Computed values

cubic perovskite RbPaO₃ / DFT (r2SCAN) / density ρ 7.19 g/cm³ / decomposition energy (negative if stable) -161 meV per atom / E_coh 6.49 eV per atom
pyrite-type MgSe₂ / r²SCAN+rVV10, without spin-orbit coupling, averaged at 300 K, over all directions / mean hole effective mass mh* 0.84 m₀
Ta₅VC₆ (C2/m, #12) / DFT (PBEsol) / rigidity modulus 226 GPa / Young modulus 554 GPa
Zr₆PtSb₂ (P6̄2m, #189), (101̄0)-oriented surface / DFT (r2SCAN) / surface energy γ 1.65 J/m²